DFT results

high-temperature lanthanum borate, n-type carriers
functional: HSE06 with spin–orbit coupling
thermopower at 300 K for a doping level of 1e+18 cm⁻³: -630 uV/K
thermopower at 300 K for a doping level of 1e+19 cm⁻³: -432 uV/K
thermopower at 300 K for a doping level of 1e+20 cm⁻³: -238 uV/K
thermopower at 300 K for a doping level of 1e+21 cm⁻³: -70 uV/K

trigonal ordered W0.5Mo0.5Se0.5S1.5 in P3m1, #156, positive charge carriers (holes)
functional: r2SCAN with spin–orbit coupling
remark: The undoped crystal's own electrons and holes change the coefficient by 10 μV/K or more up to 10¹⁹ per cm³ at 900 K, and the second set's often at heavier doping and lower temperature too. Those values hang on the gap, and on giving electrons and holes the same relaxation time. r2SCAN usually makes a gap too narrow. HSE06 gives these bands a gap of 1.08 eV
thermopower at 300 K for a doping level of 1e+18 cm⁻³: 458 uV/K
thermopower at 300 K for a doping level of 1e+19 cm⁻³: 263 uV/K
thermopower at 300 K for a doping level of 1e+20 cm⁻³: 103 uV/K
thermopower at 300 K for a doping level of 1e+21 cm⁻³: 36 uV/K